Q: What does PBEsol give for Y3AlO6 (space group R3) (-1.6% biaxial strain parallel to (0001))?
A: The energy relative to the unstrained structure is 7.149 meV atom⁻¹ and the ⟨σ_∥⟩ (tension positive) is -5.603 GPa.

Task: estimate the PBEsol result for ordered W0.75Mo0.25O3 (space group P4/mmm) (+2.4% biaxial strain parallel to (110)).
Answer: energy relative to the unstrained structure 19.91 meV atom⁻¹ and ⟨σ_∥⟩ (tension positive) 9.630 GPa

Q: What does MACE-MPA-0 (machine-learned potential) give for ScN (space group Fm-3m) (-1% uniaxial strain along [111])?
A: The energy relative to the unstrained structure is 1.469 meV atom⁻¹ and the uniaxial stress (+ tensile, − compressive) is -4.082 GPa.

Task: estimate the PET-OMat-S (machine-learned potential) result for a freestanding sheet of VTaAs2Br2 (biaxial in-plane strain ε = +0.5%).
Answer: energy relative to the unstrained structure 0.355 meV atom⁻¹ and mean in-plane 2D stress (positive = tensile) 0.346 N/m

Task: estimate the CHGNet 0.3.0 (machine-learned potential) result for a freestanding sheet of tantalum(IV) sulfide (biaxial in-plane strain ε = +2%).
Answer: energy relative to the unstrained structure 6.702 meV atom⁻¹ and mean in-plane 2D stress (positive = tensile) 1.618 N/m

Task: estimate the GFN1-xTB (tight binding) result for HfTi3C2N2 (space group Pmm2) (ε = +3% along [010], all other strain components zero).
Answer: energy relative to the unstrained structure 11.79 meV atom⁻¹ and uniaxial stress (+ tensile, − compressive) 10.98 GPa

Task: estimate the PBEsol result for a freestanding sheet of germanium monotelluride (biaxial in-plane strain ε = +1%).
Answer: energy relative to the unstrained structure 1.517 meV atom⁻¹ and mean in-plane 2D stress (positive = tensile) 0.638 N/m

Task: estimate the MACE-MPA-0 (machine-learned potential) result for NbRuCuAl (space group Pmmm) (+2.4% biaxial strain parallel to (001)) (remark: doubtful: it relaxed to a cell whose proportions differ from the given one's by over 8%).
Answer: energy relative to the unstrained structure 18.95 meV atom⁻¹ and ⟨σ_∥⟩ (tension positive) 8.057 GPa

Q: What does Stillinger-Weber (force field) give for cinnabar-type cadmium telluride (space group P3121) (-1.5% biaxial strain parallel to (0001))?
A: The energy relative to the unstrained structure is 1.746 meV atom⁻¹ and the ⟨σ_∥⟩ (tension positive) is -0.574 GPa.

Q: What does MACE-MPA-0 (machine-learned potential) give for a sheet of CuO (+1.2% uniaxial strain in its plane, at right angles to a shortest lattice vector) (remark: doubtful)?
A: The energy relative to the unstrained structure is 1.236 meV atom⁻¹ and the uniaxial stress (tension positive) is 0.862 N/m.

Q: What does LDA give for Y2ScAlO6 (space group P-6m2) (+1% equibiaxial strain in (0001), other strain components zero)?
A: The energy relative to the unstrained structure is 3.149 meV atom⁻¹ and the ⟨σ_∥⟩ (tension positive) is 4.041 GPa.

Q: What does MACE-MPA-0 (machine-learned potential) give for LiAgClBr (space group P4/mmm) (+1.2% biaxial strain parallel to (100))?
A: The energy relative to the unstrained structure is 0.885 meV atom⁻¹ and the ⟨σ_∥⟩ (tension positive) is 0.530 GPa.

Task: estimate the PBEsol result for ordered W0.5Mo0.5Al5 (space group P312) (+6.75% [11-20]/[1-100] shear strain) (remark: doubtful).
Answer: energy relative to the unstrained structure 19.58 meV atom⁻¹

Task: estimate the PET-OMAD-S (machine-learned potential) result for ordered Zr0.25Ti0.75Si (space group Pm) (+2% biaxial strain parallel to (100)).
Answer: energy relative to the unstrained structure 10.95 meV atom⁻¹ and ⟨σ_∥⟩ (tension positive) 5.557 GPa

Task: estimate the MEAM (force field) result for dhcp Pd (space group P63/mmc) (+3% biaxial strain in the (0001) plane).
Answer: energy relative to the unstrained structure 20.39 meV atom⁻¹ and ⟨σ_∥⟩ (tension positive) 6.701 GPa

Task: estimate the PBE result for ScMn5Sn2C2 (space group I4/mmm) (+1.5% equibiaxial strain in (110), other strain components zero) (remark: doubtful).
Answer: energy relative to the unstrained structure 4.523 meV atom⁻¹

Q: What does PBEsol give for carbon (space group Fd-3m) (-1% strain applied along the [110] axis)?
A: The energy relative to the unstrained structure is 2.157 meV atom⁻¹ and the uniaxial stress (+ tensile, − compressive) is -11.96 GPa.

Task: estimate the LDA result for B4As3Sb (space group Cm) (-3% biaxial strain in the (001) plane).
Answer: energy relative to the unstrained structure 27.24 meV atom⁻¹ and ⟨σ_∥⟩ (tension positive) -10.51 GPa

Task: estimate the rigid-ion Morse (force field) result for ZnSiO3 (space group Imm2) (-1.2% biaxial strain in the (100) plane).
Answer: energy relative to the unstrained structure 3.079 meV atom⁻¹ and ⟨σ_∥⟩ (tension positive) -4.643 GPa

Q: What does MACE-MPA-0 (machine-learned potential) give for RuNbO4 (space group Cmmm) (ε = +3.6% along [100], all other strain components zero)?
A: The energy relative to the unstrained structure is 15.60 meV atom⁻¹ and the uniaxial stress (+ tensile, − compressive) is 11.63 GPa.

Q: What does SevenNet-0 (machine-learned potential) give for HfNbN2 (space group P-6m2) (+2% uniaxial strain along [11-20])?
A: The energy relative to the unstrained structure is 2.810 meV atom⁻¹ and the uniaxial stress (+ tensile, − compressive) is 4.094 GPa.

Task: estimate the r2SCAN result for Ga2AlAsSb2 (space group P3m1) (+0.5% biaxial strain parallel to (0001)).
Answer: energy relative to the unstrained structure 0.544 meV atom⁻¹ and ⟨σ_∥⟩ (tension positive) 0.640 GPa

Q: What does PET-OMat-S (machine-learned potential) give for TaTi3Si4 (space group Pmmm) (-3% strain applied along the [100] axis)?
A: The energy relative to the unstrained structure is 6.423 meV atom⁻¹ and the uniaxial stress (+ tensile, − compressive) is -4.573 GPa.

Task: estimate the optB86b-vdW result for lonsdaleite germanium (+3.6% biaxial strain parallel to (10-10)) (remark: doubtful: it includes the strain energy of another functional's geometry).
Answer: energy relative to the unstrained structure 16.73 meV atom⁻¹

Q: What does PBE+D3(BJ) give for a freestanding sheet of Bi2Se2Te (biaxial in-plane strain ε = +1.5%)?
A: The energy relative to the unstrained structure is 3.417 meV atom⁻¹ and the mean in-plane 2D stress (positive = tensile) is 1.149 N/m.

Task: estimate the PBEsol result for zinc blende hafnium monocarbide (+1.2% strain applied along the [111] axis).
Answer: energy relative to the unstrained structure 1.045 meV atom⁻¹ and uniaxial stress (+ tensile, − compressive) 1.873 GPa

Q: What does GFN1-xTB (tight binding) give for Si3Ge2Sn (space group Imm2) (+2.4% equibiaxial strain in (001), other strain components zero)?
A: The energy relative to the unstrained structure is 13.37 meV atom⁻¹ and the ⟨σ_∥⟩ (tension positive) is 3.430 GPa.

Task: estimate the LDA result for CdZnSeTe (space group R3m) (+2.4% equibiaxial strain in (10-10), other strain components zero).
Answer: energy relative to the unstrained structure 11.62 meV atom⁻¹ and ⟨σ_∥⟩ (tension positive) 2.728 GPa

Task: estimate the PBE result for GaAl2Sb2As (space group Imm2) (+1% biaxial strain parallel to (001)).
Answer: energy relative to the unstrained structure 1.337 meV atom⁻¹ and ⟨σ_∥⟩ (tension positive) 0.825 GPa

Task: estimate the SevenNet-l3i5 (machine-learned potential) result for a sheet of VOCl (-1.2% biaxial strain in its plane).
Answer: energy relative to the unstrained structure 2.466 meV atom⁻¹ and mean in-plane 2D stress (positive = tensile) -1.544 N/m

Q: What does SevenNet-l3i5 (machine-learned potential) give for a sheet of ZrSnS2Se2 (+1.2% biaxial strain in its plane)?
A: The energy relative to the unstrained structure is 2.348 meV atom⁻¹ and the mean in-plane 2D stress (positive = tensile) is 0.741 N/m.

Q: What does rigid-ion Morse (force field) give for Ba2SrTi3O9 (space group Cmmm) (-2% biaxial strain parallel to (001))?
A: The energy relative to the unstrained structure is 7.443 meV atom⁻¹ and the ⟨σ_∥⟩ (tension positive) is -4.882 GPa.